| compound | space group | case | method | remark | result |
|---|---|---|---|---|---|
| Ba2FeUO6 | I4/mmm | - | r2SCAN+U | - | density 7.35 g cm⁻³; decomposition energy (negative if stable) 22 meV/atom |
| LiNi2F6 | R3, no. 146 | - | r2SCAN+U | - | heat of formation -2.29 eV/atom |
| RhCu2 | P-3m1 | - | r2SCAN | - | V/N 12.4 Å^3/atom |
| MnPdSi | P-62m, no. 189 | - | r2SCAN | - | V/N 14.3 Å^3/atom |
| CoBe3 | Fm-3m, no. 225 | - | r2SCAN | - | G-modulus 93 GPa; E 232 GPa |
| RbBrCl2 | P4/mmm, no. 123 | - | r2SCAN | - | density 2.67 g cm⁻³; decomposition energy (negative if stable) 26 meV/atom; cohesive energy 2.36 eV/atom |
| CaSc2I6 | P312 | - | HSE06 | - | computed direct band gap 1.60 eV |
| NdC4SeBr | Pm, no. 6 | - | r2SCAN+rVV10 | - | density 4.27 g cm⁻³; decomposition energy (negative if stable) 76 meV/atom |
| NaBa2Ta3O10 | I-4m2 | - | r2SCAN+rVV10 | - | magnetic moment 0.00 μB per atom |
| KNaAu2Se2 | P2_1/m, no. 11 | - | r2SCAN+rVV10 | - | V/N 26.2 Å^3/atom |
| NiMnCl6 | R-3 | - | r2SCAN | - | V/N 20.3 Å^3/atom |
| magnesium hexafluorozirconate | P4_2/mcm, no. 132 | - | HSE06 | - | computed bandgap 8.49 eV |
| CsAcNb2O7 | P4/mmm, no. 123 | - | HSE06 | - | computed direct band gap 3.37 eV; density 6.21 g cm⁻³; decomposition energy (negative if stable) -3 meV/atom |
| BeSnF4 | P2_1/m, no. 11 | - | HSE06+D3 | - | heat of formation -2.83 eV/atom |
| K2Zr(PO4)2 | P-3, no. 147 | - | r2SCAN | - | heat of formation -2.82 eV/atom |
| stannite-type CuMn2InSe4 | - | - | r2SCAN | - | density 5.08 g cm⁻³; decomposition energy (negative if stable) 5 meV/atom; cohesive energy 3.60 eV/atom |
| Sr2CuUO6 | P4/mmm, no. 123 | - | HSE06 | - | electronic band gap at the HSE06 level 2.71 eV |
| AgI2 | P-3m1 | - | r2SCAN+rVV10 | - | heat of formation -0.11 eV/atom |
| KMnO2 | C2/m, no. 12 | - | r2SCAN+U+rVV10 | - | density 4.09 g cm⁻³; decomposition energy (negative if stable) -79 meV/atom |
| CsMgIrF6 | Imma, no. 74 | gap: HSE06, wavelength: 589, thickness: 500 | r2SCAN with independent particles and HSE06's gap | - | ε∞ (IPA) 2.47 |
| BaBOF3 | P2_1/c, no. 14 | - | DD-r2SCANH with spin-orbit coupling | - | computed bandgap 11.98 eV |
| WFeP2 | P6_3/mmc, no. 194 | no spin | r2SCAN | - | heat of formation -0.36 eV/atom |
| RuVF6 | P-1, no. 2 | - | r2SCAN+U | the magnetic order is undecided | maximum magnetic moment on an individual atom 1.52 μB; spontaneous magnetization 0.12 T |
| CuGaBr4 | I-4, no. 82 | - | r2SCAN | - | V/N 29.8 Å^3/atom |